Calculated properties

With r²SCAN, we obtain for PtCu4Zn5 (P4/mmm) a B0 of 145 GPa. With r²SCAN, we obtain for Ca₃Cu₃(AsO₄)₄ (P2₁/c, monoclinic) a B0 of 64 GPa.